Computed values

isolated slab with 2 metal-atom layers built from bulk antipolar Pbca Hf0.5Zr0.5O2 in the (001) orientation, indices in the a, b, c = 10.0, 5.2, 5.1 Å setting, Hf/Zr alternating plane by plane, adsorbate-free; r²SCAN+rVV10 (remark: not checked against measurements; the film left that phase as it relaxed, and what it became depends on the search); average bond length d_avg of surface O coordinated to 2 metal atoms 1.97 Å; average Bader charge of 2-fold coordinated surface O -1.25 e; average bond length d_avg of surface O coordinated to 3 metal atoms 2.13 Å; average Bader charge of 3-fold coordinated surface O -1.34 e; average bond length d_avg of surface O coordinated to 4 metal atoms 2.19 Å; average Bader charge of 4-fold coordinated surface O -1.37 e